Calculated properties

At the optB88-vdW level, hexagonal WHfSe4 (space group P-6m2, #187) (remark: without LO-TO splitting) shows a highest Γ-point phonon frequency of 272 cm-1. At the PET-MAD-S 1.6 (machine-learned potential) level, orthorhombic W2AlN3 (space group Immm, #71) (P = 8 GPa) shows a mean atomic volume of 9.2 Å³ per atom. According to DFT-LDA, rhombohedral InB3Sb4 (space group R3m, #160) (remark: without LO-TO splitting) has a highest Γ-point phonon frequency of 603 cm-1. At the GGA-PBEsol level, trigonal BiAsPI (space group P3m1, #156) (P = 1 GPa) shows a (V − V0)/V0 of -2.157 %. According to GGA-PBEsol, In5N2P2As (space group I-4m2) has an a-axis length of 3.944 angstrom, a length of lattice vector c of 27.58 angstrom, a theoretical density of 5.719 g/cc, a mean distance to the closest neighbouring atom of 2.357 angstrom, a min. P–1NN distance of 2.502 angstrom and a distance from P to its farthest first-shell neighbor of 2.506 angstrom. At the PBE+D3(BJ) level, trigonal Au2AgIn2 (space group P3m1, #156) ((0001) plane strained biaxially by +4.5%, remaining dimensions unchanged) shows a strain energy Es of 34.50 meV per atom and an average in-plane stress (tensile positive) of 5.349 GPa. According to GGA-PBE, orthorhombic Hf2ZrSiO8 (space group Cmm2, #35) has a theoretical density of 7.245 g/cc, a mean distance to the closest neighbouring atom of 1.935 angstrom, an a-axis length of 6.663 angstrom, a b of 6.667 angstrom, a length of lattice vector c of 6.236 angstrom and a mean Zr-site bond distance (CN = 6) of 2.101 angstrom. At the LAK level, cubic CoFe2O4 (space group Fd-3m, #227) ((001) biaxial strain, ε = +1.5%) (remark: doubtful) shows a strain energy Es of -178.7 meV per atom and an average in-plane stress (tensile positive) of 2.973 GPa. At the revPBE level, Fe2IrPd (space group P4/mmm) (+1.6% biaxial strain in the (001) plane, other dimensions held) shows a largest local spin magnetic moment μ_spin of 3.011 Bohr magnetons. At the PET-OMAD-S (machine-learned potential) level, rhombohedral Ta3MoVC5 (space group R3m, #160) shows an elastic stiffness c44 of 200.7 GPa. According to SevenNet-0+D3(BJ) (machine-learned potential), monoclinic AlSe (space group C2/m, #12) has a lowest zone-center optical phonon frequency (negative if imaginary) of 91.99 cm-1. According to GFN1-xTB (tight binding), monoclinic W2Mo2S3Se5 (space group Pm, #6) has a harmonic mean of the directional hole effective masses of 1.066 m_0. At the PBE+U level, orthorhombic PrGdS3 (space group Cmcm, #63) shows a formation energy from the elements of -2.34 eV atom⁻¹. At the GGA-PBEsol level, monoclinic Ge3Si3N8 (space group Cc, #9) ((100) biaxial strain, ε = -1%) shows a strain energy Es of 2.937 meV per atom and an average in-plane stress (tensile positive) of -3.978 GPa. At the r²SCAN level, hexagonal Co3Si (space group P6_3/mmc, #194) (spin-restricted) (remark: doubtful: it includes the strain energy of another functional's geometry) shows an energy relative to the ferromagnetically initialized state of 72.15 meV per Co atom. At the PBE+D3(BJ) level, WSeTe (space group Pm) (+2% biaxial strain in the (001) plane) shows an a-axis length of 6.217 angstrom, a b of 3.436 angstrom, a length of lattice vector c of 13.07 angstrom, a theoretical density of 9.332 g/cc, a mean distance to the closest neighbouring atom of 2.648 angstrom and a min. Te–1NN distance of 2.704 angstrom. According to GLLB-SC, a sheet of W2MoS3Se3 (biaxial in-plane strain ε = +2%) has an average electron effective mass of 0.36 m_0. According to SCAN, trigonal Pb4SeTe3 (space group P3m1, #156) (remark: doubtful) has an average electron effective mass of 0.87 m_0. According to PET-MAD-S 1.6+D3(BJ) (machine-learned potential), LaScSi2O7 (space group C2) (+2.4% biaxial strain in the (010) plane) has a mean atomic volume of 12.9 Å³ per atom. According to GGA-PBEsol, orthorhombic Mg3RuC4 (space group Immm, #71) has a lowest zone-center optical phonon frequency (negative if imaginary) of -101.8 cm-1. According to GLLB-SC, cubic AuCo4InS8 (space group F-43m, #216) (P = 4 GPa) has a calculated smallest direct gap of 1.118 eV. According to PET-OMat-S (machine-learned potential), Ga5AlP4As2 (space group P3m1) (-1.6% uniaxial strain along [11-20]) has a mean atomic volume of 22.0 Å³ per atom. At the GGA-PBE level, InWO3 (space group Pm-3m) (started as R-3c) shows a calculated electronic band gap of 0.00 eV. According to GGA-PBEsol, orthorhombic Ni2GeSi (space group Pmc2_1, #26) ((010) biaxial strain, ε = -0.5%) has a mean atomic volume of 12.4 Å³ per atom. According to GGA-PBE, Nb3Co3Ge2Si (space group P-62m) has a total DOS at the Fermi energy of 0.630 states/eV per atom and a spin polarisation in the vicinity of the Fermi level of 16.94 %. At the DFT-LDA level, trigonal Zn8S7Se (space group P3m1, #156) (P = 20 GPa) (remark: doubtful) shows an average electron effective mass of 0.19 m_0. According to GGA-PBEsol, tetragonal K2PdF4 (space group I4/mmm, #139) ((001) biaxial strain, ε = -2%) has a D(E) averaged from about 0.2 eV below to about 0.2 eV above EF of 0.255 states/eV per atom. At the GGA-PBEsol level, CrTiCN (space group R3m) (-3% biaxial strain in the (0001) plane) shows a calculated electronic band gap of 0.00 eV. According to r²SCAN, rhombohedral Li2BiNbO6 (space group R-3, #148) (P = 2 GPa) has an average electron effective mass of 0.63 m_0. At the Stillinger-Weber (force field) level, trigonal CdZnSSe (space group P3m1, #156) (+1.12% shear, axes [0001] and [11-20]) shows a strain energy Es of 0.312 meV per atom and a stress in shear of 0.378 GPa. When CaO (cubic, Fm-3m) at ambient pressure is measured, a = 4.811 Å. When CaO (lime, cubic, Fm-3m) at ambient pressure is measured, the density is 3.4 g/cm³. At the r²SCAN level, rock-salt CaO (space group Fm-3m) (at 6 GPa) shows an a-axis length of 4.736 angstrom, a theoretical density of 3.507 g/cc, a mean distance to the closest neighbouring atom of 2.368 angstrom, a min. O–1NN distance of 2.368 angstrom, a distance from O to its farthest first-shell neighbor of 2.368 angstrom and a (V − V0)/V0 of -4.526 %. At the GGA-PBE level, hexagonal Y3CdAlS7 (space group P6_3, #173) ((0001) biaxial strain, ε = -0.75%) (remark: doubtful: it includes the strain energy of another functional's geometry) shows a strain energy Es of 3.871 meV per atom.